Calculated properties

Crystal  Space group  System  Functional  Result
Ba3SrPd4Te4  C2  -0.75% biaxial strain in the (010) plane  DFT-r2SCAN  distance from Te to its farthest first-shell neighbor 2.730 Å; ε⊥ (normal to the (010) plane) 0.577 %
RhSnTe  P21/c  -1.5% biaxial strain in the (010) plane  DFT-HSE06  distance from Te to its farthest first-shell neighbor 2.897 Å; ε⊥ (normal to the (010) plane) 0.901 %
Sn3Mg2Se2Te3  Immm  -  DFT-HSE06  distance from Te to its farthest first-shell neighbor 3.177 Å
PtCuPTe2  Cmc21  -2% biaxial strain in the (100) plane  DFT-r2SCAN  distance from Te to its farthest first-shell neighbor 2.716 Å; ε⊥ (normal to the (100) plane) 1.838 %